When HfCa$_2$S$_4$ (Cmmm, orthorhombic) (at 600 K) is calculated with r²SCAN, the size of cubic forces relative to harmonic forces in per cent for classical thermal motion is 27, the Γ$_{4ph}$ as a percentage of Γ$_{total}$ for heat-carrying phonons is 10 and the tunnelling contribution as a percentage of thermal conductivity is 9.
When p-type conduction in h-WO$_3$ (P6$_3$/mcm, hexagonal) is calculated with r2SCAN+SOC, the peak relaxation-time-normalized power factor at room temperature is 25 ×10¹⁰ W/(m K² s), the peak relaxation-time-normalized power factor at 600 K is 48 ×10¹⁰ W/(m K² s) and the peak relaxation-time-normalized power factor at 900 K is 61 ×10¹⁰ W/(m K² s).
When Ga$_2$ZnTe$_3$S (P1, triclinic) (at 600 K) is calculated with r2SCAN+rVV10, the κ$_L$ is 3.3 W/mK, the κ$_{lat}$ without phonon-isotope scattering is 3.3 W/mK, the κ$_L$ at 100 nm grain size is 2.0 W/mK, the lattice thermal diffusivity is 2.2 mm²/s, the C$_V$ is 1.48 MJ/(m³ K) and the anharmonic phonon linewidth as a percentage of phonon frequency (weighted by heat capacity) is 2.7.
When PtSiSb (P2$_1$/c, monoclinic) is calculated with r²SCAN, the average vibrational frequency of the platinum atoms is 131 cm^-1, the average vibrational frequency of the silicon atoms is 321 cm^-1 and the average vibrational frequency of the antimony atoms is 148 cm^-1.
When La$_2$GeMoO$_8$ (I-4, tetragonal) is calculated with r²SCAN (remark: signs depend on the cell's orientation), the second-order non-linear optical coefficient d14 is 3.72 pm/V and the second-order non-linear optical coefficient d31 is 0.32 pm/V.
When Sr$_5$Ge$_2$N$_6$ (C2/c, monoclinic) is calculated with r²SCAN, the maximum phonon frequency is 755 cm^-1, the maximum ω$_{LO}$(Γ) is 755 cm^-1, the mean vibrational frequency is 288 cm^-1, the first-moment Debye temperature is 553 K, the largest frequency gap in the phonon band structure is 18 cm^-1 and the zero-point energy (ZPE) is 53.6 meV per atom.
When n-type carriers in pyrite-type PbO$_2$ is calculated with r2SCAN+SOC (remark: The undoped crystal's own electrons and holes change the coefficient by 10 μV/K or more up to 10¹⁹ per cm³ at 300 K, up to 10²⁰ at 600 K and up to 10²⁰ at 900 K, and the second set's often at heavier doping and lower temperature too. Those values, of which some even have their sign reversed, hang on the overlap, and on giving electrons and holes the same relaxation time. r2SCAN can close a real gap. HSE06 gives these bands no gap), the Seebeck coefficient at 600 K and a carrier concentration of 1e+18 cm⁻³ is -23 μV K⁻¹, the Seebeck coefficient at 600 K and a carrier concentration of 1e+19 cm⁻³ is -25 μV K⁻¹ and the Seebeck coefficient at 600 K and a carrier concentration of 1e+20 cm⁻³ is -49 μV K⁻¹.
We ran r2SCAN+rVV10 and r2SCAN on Ba$_6$SeS$_5$ (C2/m, monoclinic) and found that its frequency of the strongest IR mode is 154 cm^-1, its absolute infrared intensity of the most intense band is 1075 km/mol, its sum of infrared (IR) band intensities is 4095 km/mol and its maximum polar LO phonon wavenumber is 250 cm^-1.
When GaBeCuSe$_3$ (Cm, monoclinic) is calculated with HSE06+SOC, the undoped thermopower at 900 K with ∇T along the direction of best electrical conduction is -206 μV K⁻¹, the S (undoped, second-best conducting axis, 900 K) is -756 μV K⁻¹ and the intrinsic thermopower along the third most conductive direction at 900 K is -1017 μV K⁻¹.
When Ba3ScIrO6 (R-3c) is calculated with r²SCAN, the rms displacement of O along c at 298 K is 0.079 Å and the root-mean-square displacement of oxygen perpendicular to the c axis at 298 K is 0.085 Å.
When p-type conduction in AuAgSr$_2$O$_4$ (C2/m, monoclinic) is calculated with r2SCAN+SOC, the Seebeck coefficient at room temperature and a carrier concentration of 1e+18 cm⁻³ is 642 μV K⁻¹, the Seebeck coefficient at room temperature and a carrier concentration of 1e+19 cm⁻³ is 445 μV K⁻¹, the Seebeck coefficient at room temperature and a carrier concentration of 1e+20 cm⁻³ is 254 μV K⁻¹ and the Seebeck coefficient at room temperature and a carrier concentration of 1e+21 cm⁻³ is 103 μV K⁻¹.
We ran r²SCAN on beta-Li2SO4 (P21/c) and found that its mean onsite force constant of the lithium atoms is 73 N/m, its mean onsite force constant of the sulfur atoms is 1285 N/m and its mean onsite force constant of the oxygen atoms is 375 N/m.